{"compound": "bare monoclinic ZrO2(-111)", "system": "Br atom (bonded to 2 Zr of the surface) of reacted SiBr4 (split into Br3Si (on O and Zr) and Br (on Zr)), coverage 0.75 per nm²", "method": "HSE06 ΔSCF on r2SCAN+rVV10 geometries", "remark": "not checked against measurements; other products may be lower", "core-level Br 3d5/2 binding-energy shift (relative to Br bonded to Si in gaseous SiBr4) [eV]": -3.13}